## diamond-cubic Ge (Fd-3m), Ta on Ge's site, at the measured lattice, charge -1, spin 1, about Td symmetry, nucleus: Ge with 4 Ge at 2.44 to 2.45 Å, 6.19 Å from the atom with the most spin, mean of 12 alike
DD-PBE0 on HSE06 geometries results
remark: the isotropic part lacks core polarization
a_iso(⁷³Ge): -0.58 MHz
anisotropic ⁷³Ge hyperfine coupling constant b (A∥ = a + 2b): -0.09 MHz